Calculated properties

## cyclo[C(C)CCHC(CC)CHCH]* → CCHC(CC)CHCHCC* on Ru(0001)
rev-vdW-DF2 results
remark: not checked against measurements
reaction energy at infinite separation of the adsorbed species: -0.10 eV

## CHOH(ads) → HCO(ads) + H(ads) on the Mo(111) surface
optB88-vdW//rev-vdW-DF2 results
remark: not checked against measurements
reaction energy at infinite separation of the adsorbed species: -0.85 eV